Simulation summary

At the HSE12s+SOC level, CN₄Nb₄Ta (space group P-6m2) shows a volume per atom of 10.7 Å³/atom.